Simulation summary

| formula | symmetry | functional | result |
|---|---|---|---|
| Tl2UF8 | I4/mmm | DFT-r2SCAN | hole mass (in the ab plane) 1.6 m_e; hole mass (along c) 1.3 m_e |
| orthorhombic ZrP₂S₆ | Fdd2, #43 | r2SCAN+rVV10 | hole mass (along c) 1.6 m_e; hole mass (along a) 2.4 m_e; hole mass (along b) 3.0 m_e |
| monoclinic Bi₂CoSnO₆ | P2₁/c, #14 | r2SCAN+U | hole mass (at 22° from [101]) 3.3 m_e; hole mass (along b) 8.8 m_e; hole mass (at 13° from [10−1]) 9.5 m_e |
| trigonal LiHgPaCl₆ | P3̄1c, #163 | r2SCAN+rVV10 | hole mass (in the ab plane) 13 m_e; hole mass (along c) 7.5 m_e |
| triclinic C₁₈H₂₄N₄O₈S₂ | P1̄, #2 | r2SCAN+rVV10 | hole mass (at 5° from a) 12 m_e; hole mass (at 13° from b) 27 m_e |
| trigonal Rb₃La(PO₄)₂ | P3̄m1, #164 | DFT-r2SCAN | hole mass (in the ab plane) 8.7 m_e |
| triclinic CaNi₂(P₂O₇)₂ | P1, #1 | r2SCAN+U | hole mass (at 15° from [11−1]) 6.6 m_e; hole mass (at 18° from [1−1−1]) 14 m_e; hole mass (at 4° from [1−11]) 29 m_e |
| monoclinic K₃NaAu₂As₂ | Pm, #6 | r2SCAN+rVV10 | hole mass (along b) 1.3 m_e; hole mass (at 8° from the normal to the ab plane) 1.5 m_e; hole mass (at 8° from a) 3.9 m_e |
| ZnInRhO4 | Imma | DFT-r2SCAN | hole mass (along c) 1.9 m_e; hole mass (along b) 2.2 m_e; hole mass (along a) 2.9 m_e |
| monoclinic K₃Y₂USe₆ | C2/m, #12 | r2SCAN+rVV10 | hole mass (along a) 7.0 m_e; hole mass (along b) 7.1 m_e |
| monoclinic LiVOF₄ | P2₁/c, #14 | DFT-r2SCAN | hole mass (along b) 7.7 m_e; hole mass (at 31° from the normal to the bc plane) 44 m_e |
| orthorhombic Sr₂HgSbAs | Cmc2₁, #36 | r2SCAN+rVV10 | hole mass (along a) 0.25 m_e; hole mass (along b) 0.43 m_e; hole mass (along c) 1.4 m_e |
| orthorhombic silver bismuth telluride | Pnma, #62 | r2SCAN+rVV10 | hole mass (along a) 0.52 m_e; hole mass (along b) 1.0 m_e; hole mass (along c) 1.6 m_e |
| C13H15Cl4NO4 | P21 | r2SCAN+rVV10 | hole mass (along [10−1]) 19 m_e; hole mass (at 28° from [101]) 39 m_e |
| triclinic SbI₅Cl₆ | P1̄, #2 | r2SCAN+rVV10 | hole mass (at 9° from the normal to the ab plane) 3.1 m_e; hole mass (at 9° from a) 6.9 m_e |
| trigonal Na₂BaS₂ | P3̄m1, #164 | r2SCAN+rVV10 | hole mass (in the ab plane) 2.4 m_e; hole mass (along c) 2.5 m_e |